Calculated properties

Formula  Functional  Remark  Conduction band offset ΔEc (positive if lower in La2Zr2O7) [eV]
Fm-3m lead sulfide (110)/Fd-3m lanthanum zirconate (110) junction  r2SCAN+rVV10 with HSE06 band edges  this method missed its lab check  -3.01